Calculations on Br on C's site in 3C-SiC (space group F-43m) (charge +1) with DFT (r2SCAN) yield a displacement of Br from the lattice site of 0.00 Å.